{"formula": "6H-SiC", "case": "started as P63mc", "xc": "r2SCAN", "remark": "doubtful: it includes the strain energy of another functional's geometry", "energy relative to the R3m phase [meV atom⁻¹]": -0.37}